We ran PBEsol+SOC on LaNi2Si (R-3m) and found that its density of states within about 0.2 eV of the Fermi level is 0.734 states/eV per atom.
We ran HSE06 on AgTaNb2W4 (C2/m) and found that its density of states within about 0.2 eV of the Fermi level is 0.683 states/eV per atom.
When InSb (indium monoantimonide) (P4/nmm) (at the lattice parameters of InBi) is calculated with LDA (VWN) (remark: doubtful), the density of states within about 0.2 eV of the Fermi level is 0.323 states/eV per atom and the mean Fermi velocity is 4.506 10⁵ m/s.
When ordered GaP0.25Sb0.75 (Cm) (-2.4% (001) biaxial strain) is calculated with optB88-vdW, the density of states within about 0.2 eV of the Fermi level is 0.035 states/eV per atom.